Within r2SCAN+rVV10, Ba2BiFeS5 (#62) is found to have a shortest Fe–S bond length of 2.20 Å, a shortest Bi–S bond length of 2.55 Å and a shortest Ba–S bond length of 3.24 Å.
Hole-type charge carriers in Te2SeO7 (#31) was studied in HSE06+SOC, where its 300 K Seebeck coefficient when doped to 1e+18 carriers per cubic centimeter equals 575 μV K⁻¹, its 300 K Seebeck coefficient when doped to 1e+19 carriers per cubic centimeter equals 378 μV K⁻¹, its 300 K Seebeck coefficient when doped to 1e+20 carriers per cubic centimeter equals 190 μV K⁻¹ and its 300 K Seebeck coefficient when doped to 1e+21 carriers per cubic centimeter equals 52 μV K⁻¹.
La2Ta3O8S2 (#58) (calculated at 600 K) was studied in r²SCAN, where its grain-interior phonon thermal conductivity parallel to a at 100 nm grain size equals 1.9 W m⁻¹ K⁻¹, its intragrain lattice thermal conductivity along b for a grain size of 100 nm equals 1.4 W m⁻¹ K⁻¹ and its lattice contribution to the thermal conductivity along c within one grain of size 100 nm equals 3.0 W m⁻¹ K⁻¹.
Hole-type charge carriers in In2TeS4 (#87) was studied in HSE06+SOC, where its peak thermoelectric power factor per relaxation time at 300 K equals 27 ×10¹⁰ W/(m K² s), its peak thermoelectric power factor per relaxation time at 600 K equals 32 ×10¹⁰ W/(m K² s) and its peak thermoelectric power factor per relaxation time at 900 K equals 30 ×10¹⁰ W/(m K² s).
Within r²SCAN, HoP5 (#11) (calculated at 600 K) is found to have a Λ_median of heat-carrying phonons of 39 nm, a median speed of heat-carrying phonons of 2.9 km/s and a median lifetime of heat-carrying phonons of 11 ps.
Cu3(OH)2F4 (#14) was studied in r2SCAN and HSE06, where its total (electronic + ionic) dielectric constant equals 6.0.
TaO2 (#61) (calculated at 600 K) was studied in r²SCAN, where its 100 × F_cubic/F_harmonic at classical thermal displacements equals 22, its percentage share of four-phonon interactions in the scattering of heat-conducting phonons equals 5 and its percentage contribution of tunneling to thermal conductivity equals 10.
Within r2SCAN+SOC, hole-type charge carriers in Mo2SeS3 (#156) (remark: The undoped crystal's own electrons and holes change the coefficient by 10 μV/K or more up to 10¹⁹ per cm³ at 900 K, and the second set's often at heavier doping and lower temperature too. Those values hang on the gap, and on giving electrons and holes the same relaxation time. r2SCAN usually makes a gap too narrow. HSE06 gives these bands a gap of 1.16 eV) is found to have a 900 K Seebeck coefficient when doped to 1e+18 carriers per cubic centimeter of 141 μV K⁻¹, a 900 K Seebeck coefficient when doped to 1e+19 carriers per cubic centimeter of 393 μV K⁻¹, a 900 K Seebeck coefficient when doped to 1e+20 carriers per cubic centimeter of 220 μV K⁻¹ and a 900 K Seebeck coefficient when doped to 1e+21 carriers per cubic centimeter of 91 μV K⁻¹.
Ca2CrO4Cl (Pbcm) was studied in r2SCAN+U, where its √⟨u²⟩ per Cartesian component for Ca at 298 K equals 0.093 Å, its √⟨u²⟩ per Cartesian component for Cr at 298 K equals 0.073 Å, its √⟨u²⟩ per Cartesian component for Cl at 298 K equals 0.123 Å and its √⟨u²⟩ per Cartesian component for O at 298 K equals 0.095 Å.
Within r2SCAN+SOC, hole-type charge carriers in PbZr3O8 (#121) is found to have a 600 K Seebeck coefficient when doped to 1e+18 carriers per cubic centimeter of 859 μV K⁻¹, a 600 K Seebeck coefficient when doped to 1e+19 carriers per cubic centimeter of 661 μV K⁻¹, a 600 K Seebeck coefficient when doped to 1e+20 carriers per cubic centimeter of 463 μV K⁻¹ and a 600 K Seebeck coefficient when doped to 1e+21 carriers per cubic centimeter of 272 μV K⁻¹.
Within r²SCAN, MnFe6Ge6 (#191) is found to have a dν/dP of the highest-wavenumber mode of 6.4 cm-1/GPa, a −d ln ω_max/d ln V of 2.39, a minimum mode Grüneisen parameter for frequencies at or above 50 cm-1 of 0.77 and a bulk modulus of 124 GPa.
Within r²SCAN, YSeF (#11) (calculated at 300 K) is found to have a phonon frequency below which 50% of the heat is carried for a grain size of 100 nm of 52 cm^-1 and a phonon frequency below which 90% of the heat is carried for a grain size of 100 nm of 151 cm^-1.
InSiS3 (#12) (calculated at 600 K) was studied in r2SCAN+rVV10, where its 100 × F_cubic/F_harmonic at classical thermal displacements equals 23, its percentage share of four-phonon interactions in the scattering of heat-conducting phonons equals 28 and its percentage contribution of tunneling to thermal conductivity equals 15.
Within r²SCAN, La3Sb5O12 (#217) (remark: without LO-TO splitting) is found to have a highest optical phonon frequency at Γ of 677 cm^-1.
Within PBEsol, EuAg2Si2 (#139) is found to have a room-temperature resistivity of 12.0 μΩ·cm.
Within r2SCAN+SOC, conduction-band electrons in Cu3AsSe2S2 (#42) (remark: The undoped crystal's own electrons and holes change the coefficient by 10 μV/K or more up to 10²⁰ per cm³ at 300 K, up to 10²¹ at 600 K and up to 10²¹ at 900 K, and the second set's often at heavier doping and lower temperature too. Those values, of which some even have their sign reversed, hang on the overlap, and on giving electrons and holes the same relaxation time. r2SCAN can close a real gap) is found to have a 600 K Seebeck coefficient when doped to 1e+18 carriers per cubic centimeter of 44 μV K⁻¹, a 600 K Seebeck coefficient when doped to 1e+19 carriers per cubic centimeter of 44 μV K⁻¹, a 600 K Seebeck coefficient when doped to 1e+20 carriers per cubic centimeter of 38 μV K⁻¹ and a 600 K Seebeck coefficient when doped to 1e+21 carriers per cubic centimeter of -29 μV K⁻¹.